Crystal	Symmetry	Case	Functional	Result
Br1 Ga1 I2	No. 2	-	MS-PBEl	calculated Eg^dir 2.669 eV
Al2 Nb1 Pt1	No. 123	+0.75% strain applied along the [001] axis	HISS	frequency of the lowest Γ-point optical mode (negative values denote imaginary frequencies) 97.70 cm^-1
palladium diarsenide (PdAs2)	No. 15	-	LAK	calculated Eg^dir 0.715 eV
Ga1 Hf2 In1	No. 123	-	HISS	calculated energy gap 0.00 eV